layered hexagonal Zn0.67Mg0.33O alloyed with Sr (16.7% of the cation sublattice), flat layers imposed (stress-free, one quasi-random Zn24Mg16Sr8O48 cell) was studied in r2SCAN+rVV10, where its effective coordination number of O equals 4.1 and its mean bond length of O equals 2.063 Å.
Within r2SCAN+rVV10, antipolar orthorhombic (Pbca) HfO2 with Si on 3.12% of the cation sites and Sn on 3.12% of the cation sites (stress-free, one quasi-random Hf30SiSnO64 cell) is found to have an effective coordination number of O of 3.3 and a mean bond length of O of 2.109 Å.
wurtzite ZnO co-doped with Na (25% of cation sites) and In (25% of cation sites) (stress-free, one quasi-random Zn24Na12In12O48 cell) was studied in r2SCAN+rVV10, where its effective coordination number of O equals 3.8 and its mean bond length of O equals 2.047 Å.
Within r2SCAN+rVV10, tetragonal P42/nmc HfO2 with Sr and Ta substituting 3.12% and 6.25% of the cations, respectively (stress-free, one quasi-random Hf29Ta2SrO64 cell) (remark: the tetragonal cell is distorted, and is tetragonal only on average) is found to have an effective coordination number of O of 3.3 and a mean bond length of O of 2.131 Å.
polar orthorhombic (Pca21) Hf0.5Zr0.5O2 with Ba on 6.25% of the cation sites and compensating vacancies on 3.12% of the O sites ((111) film at 0% biaxial strain, one quasi-random Hf15Zr15Ba2O62 cell) was studied in r2SCAN+rVV10, where its effective coordination number of O equals 3.2 and its mean bond length of O equals 2.132 Å.
Within r2SCAN+rVV10, planar-constrained hexagonal h-ZnO with 4.17% of the cations replaced by Na and 4.17% by Ga (stress-free, one quasi-random Zn44Na2Ga2O48 cell) is found to have an effective coordination number of O of 4.4 and a mean bond length of O of 2.023 Å.